formula, space group, case, method, result
trigonal ReWS3Se, P3m1, -, PBE+D3(BJ), "near-Fermi-level density of states (DOS, window half-width ≈ 0.2 eV) 0.407 states/eV per atom"
PtH, Fm-3m, -, AM05, "near-Fermi-level density of states (DOS, window half-width ≈ 0.2 eV) 0.257 states/eV per atom; average electron speed at the Fermi level 7.476 10⁵ m/s"
RhCuAl2, P4mm, +1% biaxial strain in the (001) plane, BLYP, "near-Fermi-level density of states (DOS, window half-width ≈ 0.2 eV) 0.459 states/eV per atom; average electron speed at the Fermi level 5.035 10⁵ m/s; E_strained − E_unstrained 1.565 meV per atom; average in-plane stress (σ_xx + σ_yy)/2 (tensile > 0) 1.730 GPa"
orthorhombic Si4C3Ge, Amm2, -, LDA, "near-Fermi-level density of states (DOS, window half-width ≈ 0.2 eV) 0.105 states/eV per atom"